Formula & Space group & System & Method & Result \\
\hline
Pb2UTeO8 & P21/c & neutral Te antisite on the Pb site, supercell of 24 atoms & B3PW91 & calculated HOMO-LUMO energy gap ΔEHL 1.909 eV \\
HfBa2S2Se2 & I4/mmm & (100) facet, thickness t = 12.3 Å & r2SCAN & ionization potential 4.53 eV \\
Hf5Te8 & C2/m & neutral Hf vacancy (site 1 of 3), supercell of 26 atoms, under hafnium-rich conditions & SevenNet-l3i5 (machine-learned potential) & formation energy 0.60 eV \\
CuPtLa2Mg4 & Amm2 & Co-on-Cu substitution, 1 of 4 replaced & TM & mean density of states in a window of roughly ±0.4 eV centred on EF 0.592 states/eV per atom \\
Zn2SiO5 & Cm & - & DD-RSH-CAM & calculated max. energy gap near EF 7.000 eV; calculated HOMO-LUMO energy gap ΔEHL 7.000 eV \\
PbPtAsO6 & P312 & neutral H interstitial, supercell of 27 atoms & r2SCAN & mean density of states in a window of roughly ±0.4 eV centred on EF 0.258 states/eV per atom \\
Ba3Sr3Ta2N6 & Pm & - & PET-MAD-S 1.6+D3(BJ) (machine-learned potential) & Voigt–Reuss–Hill shear modulus 22.66 GPa; VRH Young's modulus 57.40 GPa; maximum phonon frequency at Γ (simulation cell) 764.1 1/cm; isotropic Poisson ratio (VRH) 0.267; vL (polycrystal) 3.402 km/s; aggregate shear-wave velocity VS 1.919 km/s \\
Sn4SiGe3 & Pm & - & HSE06 & calculated HOMO-LUMO energy gap ΔEHL 0.071 eV \\
AuTi4AsN2 & P-6m2 & - & PBEsol & average volume per atom 12.8 Å^3/atom \\
NbAgSe3 & Cmcm & - & PBEsol & average volume per atom 20.5 Å^3/atom \\
VTaHfC2 & R3m & (11-20) facet, thickness t = 7.8 Å & HSE03 & work function φ 3.21 eV \\
Ga2Cu3Pd4 & - & film with its surfaces parallel to the (10-10) planes, ~7 Å thick, indexed on the ordered crystal's axes & HISS & mean density of states in a window of roughly ±0.2 eV centred on EF 0.242 states/eV per atom \\